Calculated properties

At the r²SCAN ΔSCF on r²SCAN+rVV10 geometries level, a surface Hf atom (bonded to 4 O and 2 F, and to Cl of the adsorbate; 1.0 Å below the adsorbate-free surface's top heavy atom; Hf-O 2.02 to 2.24 Å, Hf-F 2.08 to 2.11 Å, Hf-adsorbate Cl 2.75 Å) beside intact adsorbed AlCl3 on monoclinic HfO₂ with a fluorinated (001) face carrying bridging fluorine at an areal density of 7.6 nm⁻² (adsorption density 0.95 nm⁻²) (remark: its lab check passed, but had no case like this; one of several forms of this termination; the surface is metastable, as it has a lower form; its calibration, in a metal, may not carry over; less sure for a transition metal in a compound) shows a Hf 4f7/2 binding energy (referenced to the vacuum level of the adsorbate-free surface, calibrated to one measured line) of 23.21 eV.
According to r2SCAN meta-GGA, an O atom (bonded to 2 In, 1 Ga and 1 Zn; 3.55 Å from the defect) at an O vacancy (charge +2; the missing O was bonded to 2 In, 1 Ga and 1 Zn; nearest metals In at 2.0 Å, Zn at 2.0 Å, In at 2.4 Å, Ga at 2.6 Å and Ga at 3.6 Å) in amorphous In-Ga-Zn-O (In:Ga:Zn = 2:3:1) (remark: such values missed their lab check; a learned potential made the glass) has an electric quadrupole coupling constant C_Q of the O-17 nucleus of 3.07 MHz and an asymmetry η_Q of the quadrupole coupling tensor of 0.70.
According to r2SCAN meta-GGA, the (111) surface plane of AlSb (F4̄3m, no. 216) (Al atom 1.71 Å beneath the outermost atom on one side of a stepped slab, thickness 21.4 Å, in-plane cell 8.73 Å × 8.73 Å, cell angle 60°) (remark: the clean faces are a reconstruction, which may need heat to form; may depend on the slab's thickness) has a Bader effective charge Q of 1.66 e and a shortest Al-Sb interatomic distance of 2.695 Å.
According to r²SCAN with half a core hole, an O atom (of a hydroxyl; neighbours Zn at 2.05 Å (which has 5 O), In at 2.26 Å (6 O), In at 2.27 Å (6 O); H at 0.968 Å; 0.97 Å from the defect) at interstitial H (charge +1; as a hydroxyl; nearest metals Zn at 2.5 Å, In at 2.7 Å, In at 2.8 Å, In at 2.8 Å and In at 3.4 Å) in amorphous In-Ga-Zn oxide (In:Ga:Zn = 10:1:1) (1 eV broadening, energy scale calibrated to ZnO's measured peak) (remark: such values missed their lab check; a learned potential made the glass) has an oxygen K-edge XAS onset (0.25 Mb cross-section threshold) of 533.68 eV, an absorption-weighted mean photon energy ⟨E⟩ at the O K edge from 528 to 548 eV of 539.88 eV, a 1st peak energy in O K-XANES (of 2 peaks) of 536.7 eV and a photon energy of O K-edge absorption peak 2 of 2 of 539.9 eV.
At the optB88-vdW//rev-vdW-DF2 level, Rh(CH₂CHCH₂) adsorbed on (110)-oriented, Al/Rh-terminated RhAl after prior adsorption of 3.0 I atoms per nm² (cell cross-section 1.01 nm^2) (remark: the same calculation in rev-vdW-DF2 missed its lab check on clean surfaces) shows a formation energy relative to Rh(s), CH₄(g) and H₂(g) of 2.38 eV and a change in E_ads with respect to the pristine surface (positive = less strongly bound) of -0.46 eV.
At the ωB97M-V/SMD//B3LYP-D4 with no outer waters level, [La(SO₄)(H₂O)₈]⁺ dissolved in water (capped square antiprismatic, singlet, ligand bound by 1 sulfuryl O; ligand, in any protonation state: sulfate) shows a HOMO energy level (E_HOMO) of -9.874 eV, a lowest unoccupied molecular orbital (LUMO) energy (state may be diffuse) of 0.319 eV, a solvation free energy (continuum model) of -649.0 kJ mol⁻¹ and a magnitude of the dipole moment with the center of mass as origin of 30.30 D.
According to B3LYP-D4/C-PCM, the second transition state in the aqueous cleavage of the Si-O bond of Si(OH)3-OB(OH)2 (a cluster model of borosilicate glass) by H2PO4⁻ (3 further explicit waters, etchant at 1 mol/L, associative path; at this point: Si-O breaks and H transfer) has an internuclear distance of the scissile Si–O bond to the leaving group of 1.884 Å and a magnitude of the unstable-mode frequency of 697 cm⁻¹.
According to DFT-LDA, monoclinic (P21/c) HfO2 with Sc on 6.25% of the cation sites and V on 6.25% of the cation sites (stress-free, one quasi-random Hf28Sc2V2O64 cell) (remark: not checked against measurements) has a one third of the trace of the optical dielectric tensor of 5.39.
According to r2SCAN meta-GGA, an In atom (bonded to 5 O; 3.75 Å from the defect) at an O vacancy (charge 0; the missing O was bonded to 2 In and 2 Ga; nearest metals Ga at 1.3 Å, In at 1.9 Å, In at 2.2 Å, Ga at 2.6 Å and Ga at 3.6 Å) in amorphous In-Ga oxide (In:Ga = 1:1) (remark: not checked against measurements; a learned potential made the glass; with the core hole its sign may differ) has an initial-state ΔBE(In 1s) vs. the In mean in the defect-free film of -0.34 eV and an initial-state ΔBE(In 1s) vs. the same atom without the defect of -0.01 eV.
According to r2SCAN meta-GGA, single hydrogen atom at an oxygen vacancy site in amorphous In-Al-Zn oxide, cation ratio In:Al:Zn = 3:1:2 (q = +1, H–In = 1.84 and 1.93 Å, nearest O at 2.62 Å from H) (remark: a learned potential made the glass; this method's wavenumbers just missed their lab check) has a highest H vibrational frequency in the harmonic approximation of 1560 cm⁻¹ and a Q_B(H) of -0.44 e.
At the r2SCAN meta-GGA level, W replacing Al at the (211) twin in θ CuAl₂ (solute at the most compressed Al site of the GB, 1 atom per 0.74 nm²) (remark: not checked against measurements) shows an E_seg relative to a substitutional site in bulk CuAl₂ (negative if bound) of -0.37 eV.
According to HISS, an O vacancy near the interface of HfO2/SiO2 on Si0.75Ge0.25(001) strained to Si (1.3 Å into the amorphous SiO2 from interface 1, the upper (001) face of Si0.75Ge0.25 against SiO2, at a site bonded to 2 Si) (remark: one site in one model; shallow levels aren't counted) has a stable charge state q for E_F anywhere in the Si₀.₇₅Ge₀.₂₅ band gap of 0.00 e.
According to r2SCAN meta-GGA, an O atom (bonded to 2 In and 1 Zn; to 3 In and 1 Zn without the defect; 3.03 Å from the defect) at an O vacancy with one H 2.2 Å away (charge -1; as H on metal; the missing O was bonded to 2 In and 1 Zn; the metals nearest to the vacant site are In at 1.6 Å, In at 1.8 Å, Zn at 2.3 Å, In at 3.2 Å and In at 3.3 Å) in amorphous In-Zn-O with In:Zn = 1:1 (remark: not checked against measurements; a learned potential made the glass; the structure isn't a minimum in HSE06; it may ionize in a larger cell; metals trap two of the electrons, and in HSE06 such forms are almost never as stable as charge +1; without the cell's charged background, about 0.2 eV higher per unit of positive charge; with the core hole its sign may differ) has an initial-state ΔBE(O 1s) vs. the O mean in the defect-free film of -0.31 eV and an initial-state ΔBE(O 1s) vs. the same atom without the defect of -0.29 eV.
According to r²SCAN+rVV10, the etch step (*O)3Si(OH) + HF(g) + H2O(g) → (*O)2SiF(OH) + *OH + H2O(g) (HF breaking the Si-O back bond, with H2O as the proton's relay) on α-quartz SiO2(10-10) with 7.6 vicinal silanols per nm² (1.31 nm² cell) has a change in zero-point energy from the adsorbed reactant to the transition state of -0.01 eV, a ΔE_ZPE of the transition state vs. separated reactants of 0.17 eV, a ΔZPE for co-adsorption of both molecules prior to reaction of 0.18 eV and a zero-point energy correction to the reaction energy from separated reactants to separated products of 0.11 eV.
According to HSE06 + transition-state theory with r²SCAN prefactors, H_i defect in amorphous In-Ga-Zn oxide, cation ratio In:Ga:Zn = 1:1:2 (mean of the values at the individual sites) (remark: a learned potential made the glass; not checked against measurements; leaves out hops that are too fast for the theory, which lowers the mean) has a log10(rate/s⁻¹) at T = 400 °C, Grotthuss-type proton hop from O to O with the lowest barrier, charge +1 of 8.1.
At the CCSD(T) with measured sublimation enthalpies and rev-vdW-DF2's formation energy of the solid level, the reaction Ni(Me-amd)2(g) + Al(CH3)3(g) → NiAl(s) + CH3NC(CH3)NCH2(g) + CH3CHNCH3(g) + 3/2 C2H4(g) + HCN(g) + 5/2 H2(g) (Me-amd: N,N'-dimethylacetamidinate) shows a reaction enthalpy at 298 K of 2.11 eV.
At the HSE06 hybrid DFT level, Au on Zr's site in monoclinic ZrO2 (P21/c) (charge -2, spin 1/2, about C1 symmetry, nucleus: O with 4 Zr at 2.11 to 2.28 Å, 4.49 Å from the atom with the most spin) shows a ¹⁷O isotropic hyperfine coupling constant of -4.43 MHz, an anisotropic ¹⁷O hyperfine coupling constant b (A∥ = a + 2b) of -1.53 MHz, an eQV_zz/h at the ¹⁷O nucleus of -0.72 MHz, an asymmetry of the EFG tensor of 0.20, a spin density integrated over the atom's Voronoi cell of 0.009 electrons and an integrated s spin density inside the atomic PAW sphere of 0.001 electrons.
At the DFT (PBEsol) level, a single Ni adatom on the bare anatase TiO₂(101) surface (remark: the same calculation in r2SCAN+rVV10 missed its lab check on barriers; the adatom is metastable, as it's lower once it enters or rearranges the surface; it may sink or react before it hops; it lies within the top layers, so is no ordinary adatom; assumes that the spin changes freely along the path) shows a lowest hopping diffusion barrier of 1.178 eV and an E_d (hopping, second easiest direction) of 1.652 eV.
At the r²SCAN+rVV10 level, the band of the rock of CH3 bonded to C (2 modes per cell) at the reacting site before the step Et* → CH2=CH2* + H* (earlier: Et is adsorbed alone) on pristine Ru(0001) slab (supercell cross-section 1.0 nm²) (remark: such values missed their lab check in r2SCAN+rVV10) shows a min. harmonic freq. in the band of 986 cm⁻¹ and a harmonic vibrational frequency of the band's highest mode of 996 cm⁻¹.
According to r2SCAN meta-GGA, anatase TiO2 (I41/amd) with Ta on 3.12% of the Ti sites (9.1×10²⁰ cm⁻³) (periodic array of neutral dopants, at the undoped r2SCAN lattice) (remark: not checked against measurements) has a difference in Fermi level depth in the conduction band (with SOC minus without, undoped host, rigid bands, equal electron count) of 0.000 eV.
According to ωB97M-V//ωB97X-D3(BJ), the gas-phase reaction SiH₂I₂ + HN(CH₃)₂ → SiH₂IN(CH₃)₂ + HI has a ΔH of reaction at 298 K of 1.8 kJ mol⁻¹, a ΔG_r at 1 bar and 100 °C of 9.3 kJ mol⁻¹, a ΔG_r at 1 bar and 200 °C of 11.4 kJ mol⁻¹, a ΔG_r at 1 bar and 300 °C of 13.5 kJ mol⁻¹ and a ΔG_r at 1 bar and 400 °C of 15.5 kJ mol⁻¹.
According to optB88-vdW on rev-vdW-DF2 geometries, an ordered monolayer of the thiol C8H18S (R-SH → RS* + H*, R = octyl, H* on a surface anion) on bare β-Ga2O3(010) (1.46 molecules per nm², 1 per cell) (remark: this kind of calculation missed its lab check; such changes were mostly too negative) has a surface-dipole contribution to the work function change on coating (vacuum-level step, no band bending) of -1.32 eV.
According to r2SCAN meta-GGA, a Zn atom (bonded to 4 O; 2.68 Å from the defect) at interstitial H (charge +1; as a hydroxyl; nearest metals Zn at 2.2 Å, Zn at 2.4 Å, Zn at 2.6 Å, Zn at 2.7 Å and In at 2.8 Å) in amorphous In-Zn oxide (In:Zn = 1:5) (remark: not checked against measurements; a learned potential made the glass; without the cell's charged background, about 0.2 eV higher per unit of positive charge; with the core hole its sign may differ) has an initial-state ΔBE(Zn 1s) vs. the Zn mean in the defect-free film of 0.03 eV and an initial-state ΔBE(Zn 1s) vs. the same atom without the defect of -0.02 eV.
At the PBEsol ΔSCF on r²SCAN+rVV10 geometries level, a surface Co atom (bonded to H and 9 Co; level with the adsorbate-free surface's top heavy atom; one of 2 alike) beside the adsorbed product of the step OH* → O* + H* (earlier: OH is adsorbed alone) on pristine cobalt (0001) substrate (adsorption density 1.19 nm⁻²) (remark: its calibration, in a metal, may not carry over; the product may have lower forms; about the mean of a spin-split line) shows an E_B(Co 2p3/2) (E_F = 0, calibrated to one experimental line) of 778.15 eV.
According to HSE06 hybrid DFT, Sb on Ge's site next to a vacancy of Ge in rutile GeO2 (P42/mnm) (charge -2, spin 1/2, about C1 symmetry, nucleus: Ge with 6 O at 1.74 to 1.96 Å, 1.91 Å from the atom with the most spin) has a ⁷³Ge NQCC (eQV_zz/h) of 37.2 MHz, an asymmetry of the EFG tensor of 0.25, a spin density integrated over the atom's Voronoi cell of -0.007 electrons, an integrated s spin density inside the atomic PAW sphere of -0.004 electrons, a site-projected net spin of p character (PAW sphere) of -0.008 electrons and a d contribution to the site's PAW-sphere spin magnetisation of -0.001 electrons.
At the r2SCAN meta-GGA level, a B interstitial (Bᵢ) in zinc-blende BN (net magnetization 0 μB (q = +1), 1 μB (q = 0), metastable geometry for q = +1) shows a configuration-coordinate difference ΔQ between the q = +1 and q = 0 equilibrium geometries of 3.50 amu^½ Å and a peak atomic displacement for the +1/0 charge-state pair of 0.60 Å.
According to r²SCAN+rVV10, a wurtzite Al₀.₆₇Sc₀.₃₃N(0001) thin-film capacitor with its top and bottom Mo(110) electrodes shorted together (8 cation planes thick, ordered alloy with zigzag chains of the rarer cation, bcc Mo strained to fit the film, abrupt single-domain model, with 1/3 N removed for each outermost cation at its top interface, polarized toward the top interface) (remark: not checked against measurements) has a bulk-normalized out-of-plane polarization at the film's midplane of 101 %.
At the r2SCAN meta-GGA level, cleavage on the (110) plane of ScN (Fm3̄m, no. 225) (cleaved between atomic layers 1.59 Å apart, each surface terminated by both Sc and N) (remark: on a k-mesh that may miss the band edges) shows a calculated bandgap at a rigid opening displacement of 1.4 Å of 0.15 eV, a calculated bandgap at a rigid opening displacement of 1.9 Å of 0.09 eV, a calculated bandgap at a rigid opening displacement of 2.6 Å of 0.06 eV and a calculated bandgap at a rigid opening displacement of 3.6 Å of 0.04 eV.
At the HSE06 hybrid DFT level, the oxygen-vacancy–chlorine complex near the interface of o-Hf₀.₅Zr₀.₅O₂(100) grown on a-Al₂O₃ (z = 0.0 Å into amorphous Al₂O₃, with z = 0 at interface 1) (remark: one site in one model) shows a net magnetic moment (spin only) in charge state 0 of 1 Bohr magnetons, a shortest bond length of the Cl atom, to Al, charge state 0 of 2.372 Å, a partial charge of the chlorine atom from intrinsic atomic orbitals, charge state 0 of -0.03 e and a peak single-atom spin from Hirshfeld population analysis, on Zr, in the 0 charge state of 0.58 Bohr magnetons.
At the harmonic transition-state theory on r²SCAN+rVV10//rev-vdW-DF2 level, the reaction Ru(acac)2* → Ru(acac)* + acac* on Al-terminated RuAl(100) precovered with 7.4 Al per nm² (1.61 nm² cell, acac: acetylacetonate) (remark: the same calculation in rev-vdW-DF2 missed its lab check on clean surfaces' barriers; the surface itself rearranges) shows a log10 of the reverse rate coefficient in s⁻¹ per surface site at 300 °C, for unit coverages of the reacting species of 1.0.
At the r²SCAN+rVV10 level, the etch step (*N)2(*NH)SiF + HF(g) + HF(g) → (*N)(*NH)SiF2 + *NH + HF(g) (HF breaking the Si-N back bond (to *N), with a second HF as the proton's relay) on amorphous Si₃N₄ surface terminated with 4.3 NH₂ and 4.3 NH per nm² (cleavage of the 1.78 Å bond of the Si initially coordinated by F at 1.61 Å and N at 1.70, 1.78 and 1.82 Å, cell area 1.16 nm²) (remark: not checked against measurements; a proton is already shared or passed in the adsorbed state; one patch of a glass that a learned potential made; one site of one small amorphous model; the surface is metastable, as it has a lower form) shows an energy of co-adsorption of both molecules prior to reaction (exothermic negative) of -1.82 eV.
At the r²SCAN-D4//ωB97X-D3(BJ) level, the gas-phase reaction SiCl₃F + HCl → SiCl₄ + HF (remark: the same calculation in ωB97M-V missed its lab check on activation energies) shows an enthalpy barrier at 298 K with respect to the free reactants on the singlet potential energy surface of 159.6 kJ mol⁻¹.